DFT-PBEsol predicts that the (010) facet of Ga1 O4 Ta1 (space group Pna21) (slab thickness = 4.6 Å) has a calculated smallest direct gap of 3.470 eV.